Computed values

trigonal FeGa2In2NO7Zn (P3m1, #156) by r²SCAN+U -> energy gain ΔE of the spin-spiral (SS) state vs. the lowest collinear state 12.7 meV per magnetic atom, twist rate of the spin spiral 725 ° per nm